Computed values

baddeleyite-type HfO2, Mg(Hf)–Nb(Hf) complex by hybrid DFT (HSE06) (remark: shallow levels aren't counted) -> minimum stable defect charge q -3 e
AgF6Ru (01-12) (space group R-3), terminated by F over 2 F by DFT (r2SCAN) -> surface energy 0.15 J/m^2
half-Heusler GePtTi (100), terminated by Pt over TiGe, from the bulk band edges by hybrid DFT (HSE06) -> VBM depth below vacuum 5.29 eV
M'-DyO4Ta (010), terminated by 2 O over Dy, from the bulk band edges by DFT (r2SCAN) (remark: 4f levels left out) -> VBM depth below vacuum 7.91 eV